DFT results

[harmonic transition-state theory on rev-vdW-DF2] dissociation step *Ru(CO)₅ → *Ru(CO)₄ + *CO on the (0001) facet of Ru (remark: this method missed its lab check on barriers; it probably has a faster way to split): log10 of the reactive sticking coefficient at 300 °C = 0.0
[harmonic transition-state theory on RPBE//rev-vdW-DF2] MoOF₄* → MoF₄* + O* on Mo(110) precovered with 7.1 CH₃/nm², 1.12 nm² cell (remark: the layer rearranges into a higher form than its reference, and a lower one may exist; any barrier to entering the layer is left out; may be too fast, as any rise to the separated fragments isn't counted): log10(reaction probability per collision from the gas) at 300 °C, site blocking by the layer ignored = -14.3
[harmonic transition-state theory on r2SCAN+rVV10//rev-vdW-DF2] Ir(CH₂CHCH₂)₃(ads) → Ir(CH₂CHCH₂)₂(CH₂CHCH)(ads) + H(ads) on Ir(111) at an O precoverage of 7.4 nm⁻², 1.61 nm² cell (remark: the same calculation in rev-vdW-DF2 missed its lab check on clean surfaces' barriers; the barrier may be too low, as DFT didn't follow the whole path; any barrier to entering the layer is left out; may be too fast, as any rise to the separated fragments isn't counted): log10(reaction probability per collision from the gas) at 300 °C, site blocking by the layer ignored = 0.0